DFT results

| Compound | Case | Method | Remark | Result |
|---|---|---|---|---|
| amorphous HfO2 surface bearing 6.7 OH groups per nm² | reaction [C6H5FN]* + HfCl4 → Cl* + [C6H5FN]HfCl3 at a full inhibitor layer of FC6H4NH2 (bound by FC6H4NH2 + OH* → C6H5NF* + H2O; 3.3 per nm²), less one molecule per cell,, 1.19 nm² of surface per supercell | ωB97M-V//r2SCAN+rVV10 | not checked against measurements; one patch of a glass that a learned potential made | reaction energy (from the separated reactants to the separated products) -0.02 eV |
| W(110) (clean surface) | reaction C8H10N* + H2O → PhNMe2 + OH* at a full inhibitor layer of N,N-dimethylaniline (bound by PhNMe2 → C8H10N* + ½ H2; 2.0 per nm²), 1.48 nm² of surface per supercell | rev-vdW-DF2//r2SCAN+rVV10 | r2SCAN+rVV10 missed its lab check on layers' densities and losses | reaction energy (from the separated reactants to the adsorbed products) -0.13 eV; reaction energy (from the separated reactants to the separated products) 1.44 eV; desorption energy of the gaseous product 1.57 eV |
| amorphous SiO2 surface bearing 4.1 OH groups per nm² | reaction O-H* + Ru(EtCp)(NC4H4) → O-Ru(EtCp)* + pyrrole (Ru(EtCp)(NC4H4) = (ethylcyclopentadienyl)(pyrrolyl)ruthenium) at a full inhibitor layer of (dimethylamino)trimethylsilane (bound by SiMe3(NMe2) + H* → SiC3H9* + C2H7N; 2.8 per nm²), less one molecule per cell,, 1.45 nm² of surface per supercell | ωB97M-V//r2SCAN+rVV10 | not checked against measurements; one patch of a glass that a learned potential made; the slab has a lower form | reaction energy (from the separated reactants to the adsorbed products) -0.25 eV; reaction energy (from the separated reactants to the separated products) 1.02 eV |
| bare TiN(100) slab | reaction SiMe2(C2H4CF3)(NMe2) → C7H15F3NSi* + H* (by C-H scission, with the H going to the surface's N; SiMe2(C2H4CF3)(NMe2) = (dimethylamino)dimethyl(3,3,3-trifluoropropyl)silane), 1.16 nm² of surface per supercell | r2SCAN+rVV10 | not checked against measurements | reaction energy (from the separated reactants to the adsorbed products, with the surface annealed) -0.61 eV |